Computed values

Compound, Symmetry, System, Theory, Remark, Formation energy [eV]
C4FeK2O4, Fddd, "neutral K vacancy defect, 44-atom cell, from the pure elements", r²SCAN+rVV10, -, 3.34
AlCo2Zr2, Immm, "neutral B interstitial defect, 30-atom cell, from the pure elements", r²SCAN+rVV10+SOC, doubtful: it includes the strain energy of another functional's geometry, -0.24
Hf2Mo3Si, P63/mmc, "neutral Mo vacancy defect, 36-atom cell, from the pure elements", OFR2, doubtful: it includes the strain energy of another functional's geometry, 2.85
Cd5Mg2S8Zn, Cm, "neutral H interstitial defect, 32-atom cell, from the pure elements", r²SCAN+D4, -, 2.35
Nb4Ti4Zn, I4/mmm, "neutral Nb-on-Ti antisite, 27-atom cell, from the pure elements", SevenNet-l3i5 (machine-learned potential), -, 0.08
Al4GaIn3N8, P3m1, "neutral Li interstitial defect, 48-atom cell, from the pure elements", DFT (PBEsol), -, 1.48
AsS2, -, "neutral S vacancy defect (next to 1 S) in a sheet, 30-atom cell, S-rich", PET-OMat-S (machine-learned potential), doubtful: it relaxed to a cell whose proportions differ from the given one's by over 8%, 0.72
MgPd2Zn, I4/mmm, "neutral Mg vacancy, 32-atom cell, from the pure elements", DFT (PBEsol), -, 2.29
Co3FeIr4, I4/mmm, "neutral Fe-on-Ir antisite, 32-atom cell, from the pure elements", DFT (r2SCAN), -, -0.38
Pb3Sn2Se4Te, Cm, "neutral Pb vacancy (site 3 of 3), 30-atom cell, from the pure elements", PBEsol+SOC, doubtful: it includes the strain energy of another functional's geometry, 1.47
C2HfTa3, P63/mmc, "neutral Hf vacancy defect, 48-atom cell, from the pure elements", DFT (PBEsol), -, 2.97
Sc4InN5, R-3m, "neutral Sc vacancy (site 1 of 2), 30-atom cell, from the pure elements", DFT (PBEsol), doubtful, 9.74
H6MnNaRb2, P-3m1, "neutral Rb vacancy defect, 60-atom cell, from the pure elements", r²SCAN+rVV10, -, 1.54
Hf6Zr2CN7, Pmmm, "neutral Hf vacancy (site 1 of 4), 32-atom cell, from the pure elements", r²SCAN+SOC, doubtful: it includes the strain energy of another functional's geometry, 2.12
CaFeO5Sb, C2/c, "neutral Fe vacancy defect, 32-atom cell, from the pure elements", r²SCAN+rVV10, doubtful: it includes the strain energy of another functional's geometry, 7.86
BiCsNa2, R-3m, "neutral Na vacancy defect, 32-atom cell, from the pure elements", DFT (PBEsol), -, 1.06
Ga3In4SeTe6, P-1, "neutral Se-on-In antisite (next to 1 Se and 5 Te), 28-atom cell, from the pure elements", DFT (PBEsol), -, 0.79
Ba8CuPd3, R-3m, "neutral Ba vacancy defect (next to 3 Pd), 24-atom cell, from the pure elements", hybrid DFT (HSE06), doubtful: it includes the strain energy of another functional's geometry, 1.96
BiLa5Rh2, Fmmm, "neutral Bi self-interstitial, 32-atom cell, from the pure elements", BEEF-vdW, doubtful: it includes the strain energy of another functional's geometry, 0.18
Li4Sr3Si2N6, C2/m, "neutral Sr vacancy (16-fold site), 45-atom cell, from the pure elements", DFT (r2SCAN), -, 4.08
Al3GaIn2Sb6, P1, "neutral Sb vacancy defect (site 3 of 3), 36-atom cell, from the pure elements", DFT-LDA, doubtful: it includes the strain energy of another functional's geometry, 3.12
OPoSr2, P4/nmm, "neutral Sr vacancy defect (10-fold site), 32-atom cell, from the pure elements", DFT (r2SCAN), -, 5.87
O7P2V, P1, "neutral vanadium-on-P antisite, 40-atom cell, from the pure elements", r²SCAN+D3(BJ)-ATM, doubtful: it includes the strain energy of another functional's geometry, -0.42
Pd3Sc2Sn2, R3m, "neutral Pd vacancy defect (14-fold site), 28-atom cell, from the pure elements", hybrid DFT (HSE06), doubtful: it includes the strain energy of another functional's geometry, 1.29
BaPtTe, P63/mmc, "neutral O interstitial defect, 24-atom cell, from the pure elements", SevenNet-l3i5 (machine-learned potential), -, -1.12
BiCGeSc4, P21/m, "neutral Ge self-interstitial, 28-atom cell, from the pure elements", DFT (PBEsol), -, 0.66
GaZnZr4, I422, "neutral Ga-on-Zr antisite, 24-atom cell, from the pure elements", PET-OMat-S (machine-learned potential), -, 0.20
Pd4W, R-3m, "neutral H interstitial defect, 35-atom cell, from the pure elements", PET-OMAD-S (machine-learned potential), -, -0.18
Mo5N4Ti2V, Pmm2, "neutral N self-interstitial, 24-atom cell, from the pure elements", TPSS, doubtful: it includes the strain energy of another functional's geometry, -2.68
FeGaInO4, Imma, "neutral Ga vacancy defect, 28-atom cell, from the pure elements", hybrid DFT (HSE06), doubtful: it includes the strain energy of another functional's geometry, 3.99
Ba2O7PV, Cm, "neutral O vacancy defect (site 1 of 5), 33-atom cell, from the pure elements", DFT (PBEsol), -, 5.40
Y2HfP3, P-3m1, "neutral Y vacancy, 24-atom cell, from the pure elements", r²SCAN+SOC, doubtful: it includes the strain energy of another functional's geometry, 5.33